Computed values

At the r2SCAN+rVV10 with HSE06 band edges level, the WTeSe/BiTeI vdW heterojunction (remark: unreliable, as it has next to no gap) shows an electron barrier from BiTeI into WTeSe of 1.380 eV.
According to r2SCAN+rVV10 with HSE06 band edges, Bi2Te2S on ZrS3 has an electron barrier from ZrS3 into Bi2Te2S of -0.421 eV.
According to r2SCAN+rVV10 with HSE06 band edges, the GaTe/Bi2Te3 vdW heterojunction has an electron barrier from Bi2Te3 into GaTe of 1.561 eV.
At the r2SCAN+rVV10 with HSE06 band edges level, the In2Se3-tet/PbI2 vdW heterojunction shows an electron barrier from PbI2 into In2Se3-tet of 0.340 eV.
According to r2SCAN+rVV10 with HSE06 band edges, the BiBrTe/MoS2 vdW heterojunction has an electron barrier from MoS2 into BiBrTe of -0.493 eV.
According to r2SCAN+rVV10 with HSE06 band edges, BiBrTe on MoTeSe has an electron barrier from MoTeSe into BiBrTe of -0.460 eV.
At the r2SCAN+rVV10 with HSE06 band edges level, the ZnPS3/GaS vdW heterojunction shows an electron barrier from GaS into ZnPS3 of 0.173 eV.
According to r2SCAN+rVV10 with HSE06 band edges, the BiBrTe/SnS2 vdW heterojunction has an electron barrier from SnS2 into BiBrTe of 0.255 eV.
At the r2SCAN+rVV10 with HSE06 band edges level, the Bi2Te3/MoS2 vdW heterojunction shows an electron barrier from MoS2 into Bi2Te3 of -1.024 eV.
At the r2SCAN+rVV10 with HSE06 band edges level, the BiITe/MoSe2 vdW heterojunction shows an electron barrier from MoSe2 into BiITe of -0.926 eV.
At the r2SCAN+rVV10 with HSE06 band edges level, the PbI2/BiClTe vdW heterojunction shows an electron barrier from BiClTe into PbI2 of 0.204 eV.
According to r2SCAN+rVV10 with HSE06 band edges, the Bi2Se3/WSe2 vdW heterojunction (remark: unreliable, as it has next to no gap) has an electron barrier from WSe2 into Bi2Se3 of -1.918 eV.